Computed values

sodium fluoride (NaF) [Cmcm] | r²SCAN | formation energy: -2.86 eV/atom [observed: NaF (villiaumite, Fm-3m): formation enthalpy = -137.1 kcal/mol, or -2.9727 eV/atom]
BaAuBO3 [C2/c] | r²SCAN | volume: 16.5 Å³/atom
SrCu2P4 [I4/mmm] | r²SCAN | magnetic moment: 0.00 μB/atom
strontium monoxide (SrO) [P63/mmc] | r²SCAN | density: 5.09 g/cm³ | energy above competing phases: 91 meV/atom | cohesive energy: 5.20 eV/atom [observed: SrO (Fm-3m): density = 5.009 g/cm³ (298 K), cohesive energy = 5.2 eV per atom (atomization enthalpy at 298 K, from measured heats, thermochemical cycle)]